DFT results

DFT (r2SCAN) gives TiZnBi in I4/mmm an atomic volume of 20 Å3/atom.
r2SCAN+rVV10 gives KCdIrCl6 in P312, no. 149 a CBM effective mass of 3.90 m0.
DFT (r2SCAN) gives Ca2Pd3GaSi4 in P-4m2 a main component Vzz of the EFG tensor at Ca of 1.59 ×10²¹ V/m², an electric field gradient asymmetry η at the calcium nucleus of 0.33, an absolute value of eQV_zz/h at the calcium nucleus of 1.57 MHz, a highest zero-field quadrupole resonance frequency of the Ca nuclei of 0.333 MHz, a main component Vzz of the EFG tensor at Ga of -3.96 ×10²¹ V/m² and an electric field gradient asymmetry η at the gallium nucleus of 0.00.
DFT (r2SCAN) gives La2Ag3GaAl4 in P-4m2, no. 115 a computed bandgap of 0.0 eV.